DFT results

Crystal; Case; Functional; ⟨S²⟩ value at R = 0.9 Å; ⟨S²⟩ value at R = 1 Å; ⟨S²⟩ value at R = 1.1 Å; ⟨S²⟩ value at R = 1.2 Å; ⟨S²⟩ value at R = 1.3 Å; ⟨S²⟩ value at R = 1.4 Å
neutral Ru atom interacting with a neutral Au atom in vacuum; lowest unrestricted SCF solution located; scalar-relativistic r²SCAN; 3.76; 3.76; 3.76; 3.76; 3.76; 3.76